Calculated properties

DFT (r2SCAN) gives Ag3Zn4Ga [P4/mmm] a volume-normalised absorption cross-section of a small spherical particle in water over 400–700 nm of 7.9 μm²/μm³ and a volume-normalised absorption cross-section of a small spherical particle in water over 700–1350 nm of 1.6 μm²/μm³.

DFT (r2SCAN) predicts that Co4FeGe [C2/m, monoclinic] has an elastic tensor component C46 of 3.1 GPa.

DFT (r2SCAN) predicts that rock salt RaO has an energy separation between the two highest valence bands of 0.25 eV.

r2SCAN+U gives FeSrO3 [C2/m, monoclinic] a mh at 3° to the (100) plane normal of 3.8 m0, a hole effective mass along the b axis of 4.0 m0 and a hole band mass in a direction inclined at 3° to [001] of 13 m0.

r2SCAN+U gives Nb2CrMg2O8 [C2/c, monoclinic] an average spin moment per Cr atom including induced moments of 4 μB.

DFT (r2SCAN) predicts that Al11Nb4Ti9 [Cmmm, orthorhombic] has a Ti-3d N(EF) per eV per Ti atom of 0.87, a Nb-4d N(EF) per eV per Nb atom of 0.55 and an Al-3p N(EF) per eV per Al atom of 0.13.

DFT (r2SCAN) gives InPd4Si [Pnma, orthorhombic] a number of 3p electrons per silicon atom in filled states of 2.6 and an occupied Si 3p band centre relative to EF of -4.58 eV.

DFT (r2SCAN) predicts that Li13P4N10Br3 [Fm-3m] has a Vzz(P) of -5.61 ×10²¹ V/m², an EFG asymmetry parameter η at the P site of 0.00, a Vzz(Br) of -8.65 ×10²¹ V/m², an EFG asymmetry parameter η at the Br site of 0.00, a magnitude of the Br quadrupole coupling constant of 64.6 MHz and a frequency of the uppermost Br NQR line of 32.3 MHz.

r2SCAN shifted to the HSE06 gap predicts that InGeNbO6 [P42nm, tetragonal] has a refractive index in the long-wavelength limit of 2.12, an electronic dielectric constant of 4.48, a refractive index at a wavelength of 589 nm of 2.17, a long-wavelength refractive-index anisotropy of 0.080, a birefringence at 589 nm of 0.080 and an Abbe number Vd of 28.

DFT (r2SCAN) predicts that IrRuCaP2 [P3221, trigonal] has an unscreened Drude plasma energy of 1.92 eV, a minimum unscreened plasma energy over polarizations of 1.45 eV, a lowest volume plasmon energy Ep of 19.42 eV, a solar absorptivity of the opaque material of 53 %, a T_vis of a 10 nm film of 24 % and a spectral extent of optical hyperbolicity of 0.00 eV.

DFT (r2SCAN) gives In2Ru2La3 [Pnma, orthorhombic] an average volume per atom of 24.9 A^3/atom.

r2SCAN+U+rVV10 predicts that Mn5MgBr12 [C2/m, monoclinic] has a Vzz(Mg) of 0.092 ×10²¹ V/m², an EFG asymmetry parameter η at the Mg site of 0.01, a magnitude of the Mg quadrupole coupling constant of 0.443 MHz and a frequency of the uppermost Mg NQR line of 0.133 MHz.

DFT (r2SCAN) predicts that Y5Al2 [Ibam] has an Y-4d N(EF) per eV per Y atom of 0.91 and an Al-3p N(EF) per eV per Al atom of 0.32.

DFT (r2SCAN) predicts that Pb3Sr2O8 [C2/m, monoclinic] has a ratio of bulk to shear moduli (K/G) of 2.72, a longitudinal sound velocity of 4.42 km/s, a transverse wave speed cT of 2.19 km/s, an average sound velocity of 2.46 km/s, a Debye temperature TD of 288 K and a κ_min of 0.76 W/mK.

r2SCAN+rVV10 gives Ge2SbSe3 [P21/m] a real part ε1 of the complex permittivity for 633 nm light of 15 and an ε2 at 633 nm of 8.8.

r2SCAN shifted to the HSE06 gap+SOC predicts that Fr2PoBr6 [Fm-3m, cubic] has a refractive index in the long-wavelength limit of 2.17, an electronic dielectric constant of 4.73, a refractive index at a wavelength of 589 nm of 2.45, a threshold energy for direct absorption of 1 per micrometer of 2.58 eV, a calculated absorption onset energy minus bandgap of 0.16 eV and a threshold energy for direct absorption of 10 per micrometer of 2.68 eV.